DFT results

compound	case	theory	remark	result
Si/Ti-terminated Ti₅Si₃(0001) with one Ti atom 3.8 Å below the surface replaced by Ir	-	RPBE on rescaled rev-vdW-DF2 geometries	the same calculation in rev-vdW-DF2 missed its lab check on pure metals	E_f(Ir_Ti) with respect to solid Ir and Ti -0.25 eV
metathesis reaction HfH₂F₂ + SiH₄ → HfH₃F + SiH₃F in the gas phase	-	PW6B95-D3(BJ)//ωB97X-D3(BJ)	not checked against measurements	heat of reaction ΔH at 298 K 120.0 kJ/mol
bare GaAs(110)	surface Ga atom (bonded to 2 As, and to 2 O of the adsorbate; 0.3 Å below the adsorbate-free surface's top heavy atom) beside intact adsorbed RuO4, coverage 0.74 per nm²	PBEsol ΔSCF on r²SCAN+rVV10 geometries	its lab check passed, but had no case like this; partly dissociated, with a bond stretched by over 18%; its calibration, in a metal, may not carry over; a bond of the surface opens	binding energy Eb of the gallium 2p3/2 level with respect to the vacuum level of the surface without adsorbates (calibrated to one measured line) 1121.59 eV
CH₂OH(ads) → HCHO(ads) + H(ads) on HfSi(210) (Si termination, b < c < a setting)	-	harmonic transition-state theory on rev-vdW-DF2	this method missed its lab check on barriers	log10 of the rate constant of the forward reaction in s⁻¹ at 200 °C 8.5; log10 of the rate constant of the forward reaction in s⁻¹ at 300 °C 9.2; log10 of the rate constant of the forward reaction in s⁻¹ at 400 °C 9.7; log10 of the reverse rate constant in s⁻¹ at 300 °C, per site at unit coverages 1.4
WSi₂ (tungsten disilicide)	(4 3 1̄)-oriented surface, vicinal to (110), C11b, unreconstructed, stoichiometric, most stable PBEsol step edge at the centre of the chemical-potential window, least coordinated atom Si, CN 5	RPBE on rescaled PBEsol geometries	not checked against measurements	workfunction 4.28 eV
shorted MIM capacitor with a wurtzite Al₀.₆₇Sc₀.₃₃N(0001) dielectric and Mo(110) electrodes	8 cation planes thick, ordered alloy with zigzag chains of the rarer cation, bcc Mo strained to fit the film, abrupt single-domain model, with Nb in place of the metal of the electrode's first plane at its top interface, polarized toward the top interface	TASK on r²SCAN+rVV10 geometries	not checked against measurements	ΔSBH_n (top interface, relative to unmodified) -0.07 eV
an extra F atom in amorphous Ta4N	in one cell, at the highest saddle of the easiest endless path, with nearby atoms Ta 2.11, Ta 2.15, Ta 2.25, Ta 2.34 Å away, without zero-point energy	RPBE on rescaled r²SCAN geometries	not checked against measurements; for H in metallic glasses such barriers are mostly above the measured ones; a learned potential made the glass	energy barrier to permeation per permeating atom measured from gas-phase F₂ -0.44 eV; activation energy for diffusion 2.41 eV
oxidation of SiHF₂-SiH₃ (a cluster analogue of silicon) at its Si-Si linkage by H₂O₂ plus HF in aqueous media	multi-step oxidation pathway, 3 extra explicit waters, 1 mol L⁻¹ pre-associated etchant	r²SCAN-D4/SMD//B3LYP-D4	this method missed its lab check	G(reactant complex) − G(separated reactants) at 25 °C 21.6 kJ/mol; G_rel of the intermediate (adduct, 25 °C, separated reactants as reference) 25.2 kJ/mol; ΔG_TS2 relative to the separated reactants, 2 Si-O bond formations with Si-Si and O-O scission, 25 °C 14.2 kJ/mol; Gibbs free energy of the product complex relative to the separated reactants at 25 °C -547.9 kJ/mol
substitutional Nb on the Ru site in amorphous Ru₅₀Zr₅₀	site average	PBEsol on r²SCAN geometries	not checked against measurements; a learned potential made the glass; sites were chosen for an easy hop of the host's atom	migration energy for exchange with a neighbouring Ru vacancy 1.18 eV
polar Pca2₁ orthorhombic ZrO₂	in-plane lattice fixed to the polar phase's (101) plane at 0% biaxial strain, most stable orientation of this phase	DFT (LDA)	not checked against measurements	shortest axis of the pseudocubic unit cell 5.016 Å; middle pseudocubic lattice parameter 5.031 Å; largest of the three pseudocubic cell lengths 5.213 Å
decomposition of AlH(CH₃)₂* to AlH(CH₃)* + CH₃* on the (110) face of IrAl terminated by both aluminum and iridium and carrying 3.9 Al adatoms per square nanometer	supercell area of 1.02 nm²	harmonic transition-state theory on rev-vdW-DF2	this method missed its lab check on clean surfaces' barriers; the saddle is mainly another motion than the bond's breaking	common logarithm of the reaction probability per molecule striking the surface from the gas at 300 °C 0.0
initially bare 4H-SiC(11-20), after adsorbing 14.9 O per nm²	1.07 nm² cell	r²SCAN+rVV10	a lower structure may exist; a rebuilt layer, which a real surface needn't reach; from a provisional projection	baseline mean ICOHP per surviving Si–C back bond, prior to modification, surface Si that goes on to bond 1 added O -7.04 eV; avg. ICOHP (Si–C back bonds, intact), after modification, surface Si bound to 1 added O -7.02 eV